{"formula": "cluster of 6 Ir atoms on a MoSe₂ monolayer", "case": "lowest-energy 3D or upright configuration", "xc": "r2SCAN+rVV10", "shortest Ir-Ir distance within the cluster [Å]": 2.35, "shortest distance to a surface Se atom [Å]": 2.33, "net Bader charge on the cluster [e]": 0.03, "net Hirshfeld spin moment on the cluster [μB]": 3.8, "adhesion energy against the free cluster frozen in this shape (positive if bound) [eV]": 4.69}